{"compound": "orthorhombic Sr2RhO3", "space_group": "Immm", "method": "r2SCAN meta-GGA", "maximum integrated spin magnetization within an atomic sphere [μ_B]": 0.44}
{"compound": "NaLiCuBr3", "space_group": "P21/m", "method": "r2SCAN meta-GGA", "formation energy from the elements [eV atom⁻¹]": -1.27}
{"compound": "monoclinic Na2SrNpCl8", "space_group": "P2/m", "method": "r²SCAN+rVV10", "nearest-neighbour Np–Cl distance [Å]": 2.60, "nearest-neighbour Na–Cl distance [Å]": 2.68, "nearest-neighbour Sr–Cl distance [Å]": 2.76}
{"compound": "CsRa2Ni2F9", "space_group": "R3m", "method": "r²SCAN+U", "avg. Bader vol. (Cs) [Å3]": 28.2, "avg. Bader vol. (Ra) [Å3]": 25.9, "avg. Bader vol. (Ni) [Å3]": 8.8, "avg. Bader vol. (F) [Å3]": 13.5}